Q: What does PBEsol on HSE06 geometries give for O on C's site next to S on C's site in 4H-SiC [P63mc] (4H polytype, charge +1, spin 1/2, on the hexagonal site of C and the hexagonal site of C, about C1 symmetry, nucleus: Si with 1 O at 1.87 Å, 2 C at 1.88 to 1.89 Å, 1 Si at 2.39 Å and 1 S at 2.48 Å, 3.1 Å from the atom with the most spin) (remark: probably depends on the cell's size; sensitive to the k-mesh; rough, as it's sensitive to the k-mesh; the isotropic part lacks core polarization)?
A: The isotropic ²⁹Si hyperfine coupling a is -34.9 MHz and the axial ²⁹Si hyperfine coupling b (A∥ = a + 2b) is -5.05 MHz.

Task: estimate the DD-PBE0 on HSE06 geometries result for the complex formed by a substitutional Au impurity and a substitutional S impurity in diamond cubic Si (charge 0, spin 1/2, about Cs symmetry, nucleus: Si with 4 Si at 2.32 to 2.36 Å, 3.83 Å from the atom with the most spin, mean of 2 alike) (remark: the isotropic part lacks core polarization).
Answer: isotropic ²⁹Si hyperfine coupling a -19.5 MHz and axial ²⁹Si hyperfine coupling b (A∥ = a + 2b) -2.48 MHz